Computed values

Compound & Method & Length of the reacting In–F bond in the first reactant [angstrom] & Mayer bond order of the reacting In-F bond in the first reactant & Hirshfeld charge of In in the first reactant [e] & Second reactant's reacting H–O bond length [angstrom] & BO_Mayer(H–O) of the reacting bond in reactant 2 \\
\hline
gas-phase conversion of In(OH)F$_2$ to In(OH)$_2$F via protonolysis by H$_2$O with release of HF & ωB97X-D3(BJ) & 1.92 & 0.89 & 0.93 & 0.96 & 1.00 \\